DFT results

rVV10 run on Ca2In2S5 (P-3m1), +1.6% biaxial strain in the (0001) plane (remark: without LO-TO splitting) finished: highest optical phonon frequency at Γ = 384 cm⁻¹
r²SCAN run on NiPt3Al (Cm) finished: mean density of states in a window of roughly ±0.4 eV centred on EF = 0.949 states/eV per atom, maximum zone-centre phonon frequency ω_max of the modelled cell = 307.3 cm⁻¹, Ni4Al–Pt4Al mixing energy (I4/m endmembers as reference) = -58.85 meV per atom
r²SCAN run on Ag3Pt (I4/mmm) finished: mean density of states in a window of roughly ±0.2 eV centred on EF = 0.268 states/eV per atom, Fermi-surface average of vF = 10.09 10⁵ m/s, direction-averaged ωp = 6.659 eV, free-carrier plasma energy in the ab plane = 6.695 eV, intraband plasma frequency ωp (E ∥ c) = 6.586 eV, bulk resistivity × MFP, directional mean = 11.85 10⁻¹⁶ Ω m²
r²SCAN run on MnSi2 (P6222) (remark: without LO-TO splitting) finished: highest optical phonon frequency at Γ = 477 cm⁻¹